wurtzite cadmium sulfide, Si interstitial defect
functional: r2SCAN+rVV10
remark: the guest may have taken a host atom's site
distance from the Si atom to its nearest neighbour, S (charge +4): 2.13 Å